{"formula": "180° domain wall on the (110) plane of Pca2_1 Hf0.75Zr0.25O2", "case": "with the tetragonal pattern reversed and the polar layers in register, cations ordered with one Zr in each 12-atom cell", "xc": "r2SCAN+rVV10", "remark": "not checked against measurements", "domain wall formation energy (DWE) [mJ/m²]": 175.4, "barrier per unit wall area for the whole wall to advance one step, oxygen through the cation plane [mJ/m²]": 44.9, "field that removes the barrier for the whole wall to move at 0 K (with oxygen crossing the cation plane) [MV/cm]": 5.7, "polarization change across the domain wall, with oxygen crossing the cation plane [μC/cm²]": 135.1, "expansion normal to the domain wall [pm]": -7}
{"formula": "180° domain wall parallel to (10-10) in Al0.500Zn0.250Hf0.250N (wurtzite, P6_3mc)", "case": "zigzag inversion domain boundary (IDB*), single random configuration of 216 sites", "xc": "PBEsol on r2SCAN+rVV10 geometries", "remark": "not checked against measurements", "domain wall formation energy (DWE) [mJ/m²]": 164, "mean E_b for domain wall motion by one step, wall kept flat [mJ/m²]": 240}
{"formula": "180° domain wall parallel to (11-20) in Al0.083In0.917N (wurtzite, P6_3mc)", "case": "armchair inversion domain boundary, single random configuration of 240 sites", "xc": "HSE06 on r2SCAN+rVV10 geometries", "remark": "not checked against measurements", "domain wall formation energy (DWE) [mJ/m²]": 242, "mean E_b for domain wall motion by one step, wall kept flat [mJ/m²]": 229}
{"formula": "180° domain wall on the (010) plane of Pca2_1 Hf0.944La0.028Ta0.028O2", "case": "wall without reversal of the tetragonal pattern, polar layer facing polar layer, one random supercell of 216 sites", "xc": "HSE06 on r2SCAN+rVV10 geometries", "remark": "not checked against measurements; a layer may have turned towards the monoclinic phase", "domain wall formation energy (DWE) [mJ/m²]": 366}